Computed values

CaRh2Al2 (P4/nmm), (100) surface, 8.5 Å film
functional: r2SCAN+rVV10
remark: doubtful: it includes the strain energy of another functional's geometry
surface energy: 1.7 J/m²

magnesium monoxide (No. 72), oxygen-site chlorine (ClO) (site 2 of 3), 1 in every 24 substituted
functional: r2SCAN
lattice constant a: 6.220 Å
lattice constant b: 21.49 Å
lattice constant c: 4.223 Å
mean distance from the doped site to its 5 nearest neighbours: 2.357 Å
change in volume per atom: 4.113 %

wolframite-type scandium orthoniobate (No. 13), scandium-site lithium (LiSc), 1 in every 8 substituted
functional: MS-PBEl
net spin moment of the cell: 2 μB
largest spin moment on one atom: 0.630 μB

CsRbHCl (No. 160), (11-20)-oriented surface, t_film = 4.5 Å
functional: PBEsol
calculated smallest direct gap: 2.986 eV

SrYCuSeTe2 (No. 63), copper-site nickel (NiCu), 1 in every 6 substituted
functional: RS-DDH
net spin moment of the cell: 1 μB
largest spin moment on one atom: 0.923 μB

AgInSn3 (No. 12), (100)-oriented surface, t_film = 9.2 Å
functional: r2SCAN+SOC
remark: doubtful
density of states within about 0.2 eV of the Fermi level: 0.384 states/eV per atom

ordered Ba0.5Sr1.5Zn (No. 12), (110)-oriented surface, t_film = 12.8 Å
functional: HSE06
density of states within about 0.2 eV of the Fermi level: 0.973 states/eV per atom

CsMg2Zn2As3 (No. 115), cesium-site potassium (KCs), 1 in every 4 substituted
functional: AM05
remark: doubtful: it includes the strain energy of another functional's geometry
substitution energy: 0.2 eV

β-PbO (Pbcm), Re substituting for Pb, 1 in 16
functional: HSE06
remark: doubtful
calculated widest gap near the Fermi level: 0.790 eV
experiment: undoped PbO (orthorhombic, Pbcm): band gap 2.7 eV (indirect)

Ta5Te4 (No. 87)
functional: MACE-MPA-0 (machine-learned potential)
energy of formation: -0.2 eV per atom

RbAlPH (P63mc), Si substituting for P, 1 in 18
functional: r2SCAN
net spin moment of the cell: 1 μB
largest spin moment on one atom: 0.337 μB

RbBi2Br7 (P-1), (100) surface, 14.7 Å film
functional: HISS
electron affinity: 4.0 eV